Compound, System, Theory, Remark, n-type SBH difference between polarization states (away from minus toward the electrode) [eV]
shorted metal-ferroelectric-metal structure of Pca2_1 Hf0.5Zr0.5O2(001) with N-terminated TiN(111) as top and bottom electrodes, "tFE = 8 cation layers, ordered cations, B1-TiN strained to the FE lattice, abrupt monodomain model, P vs. cubic fluorite", TASK on r2SCAN+rVV10 geometries, the same calculation in r2SCAN+rVV10 missed its lab check; an electrode reconstructed; includes any change in the interface's bonding, -1.59
a shorted capacitor of polar (Pca21) Hf0.5Zr0.5O2 (001) between W(110) electrodes, "8 cation planes thick, ordered alloy, bcc W strained to fit the film, abrupt single-domain model, polarization counted from cubic fluorite, with Sr in place of all the outermost cations and 1 O removed for each outermost cation at its top interface, at the bottom electrode", PBEsol with a finer k-mesh on r2SCAN+rVV10 geometries, the same calculation in r2SCAN+rVV10 missed its lab check; includes any change in the interface's bonding, -0.18
a shorted capacitor of wurtzite Al0.67Sc0.33N (0001) between Mo(110) electrodes, "8 cation planes thick, ordered alloy with zigzag chains of the rarer cation, bcc Mo strained to fit the film, single domain, with In in place of all the outermost cations at its top interface, at the bottom electrode", PBEsol on r2SCAN+rVV10 geometries, the same calculation in r2SCAN+rVV10 missed its lab check; an interface reacted; includes any change in the interface's bonding, -0.44
shorted MFM stack of RuAl(110)/o-Hf0.5Zr0.5O2(001) (Pca21)/RuAl(110), "8 cation planes thick, ordered alloy, CsCl-type RuAl strained to fit the film, abrupt single-domain model, polarization counted from cubic fluorite, with 1/2 O removed and 1/2 N added for each outermost cation at its top interface, at the bottom electrode", TASK on r2SCAN+rVV10 geometries, the same calculation in r2SCAN+rVV10 missed its lab check; includes any change in the interface's bonding, -0.02
(111)-oriented polar orthorhombic HfO2 (space group Pca2_1) between short-circuited (0001)-oriented ruthenium electrodes, "6 cation planes thick, hcp Ru strained to fit the film, abrupt single-domain model, polarization counted from cubic fluorite, with 1 O removed for each outermost cation at its top interface, at the bottom electrode", PBEsol with a finer k-mesh on r2SCAN+rVV10 geometries, the same calculation in r2SCAN+rVV10 missed its lab check; includes any change in the interface's bonding, -0.30
Pt(111)/w-AlN(0001)/Pt(111) capacitor in short circuit, "8 cation planes thick, fcc Pt strained to fit the film, abrupt single-domain model, with 1/3 N removed and 1/3 O added for each outermost cation at its top interface, at the bottom electrode", TASK on r2SCAN+rVV10 geometries, the same calculation in r2SCAN+rVV10 missed its lab check; an electrode reconstructed; includes any change in the interface's bonding, -0.05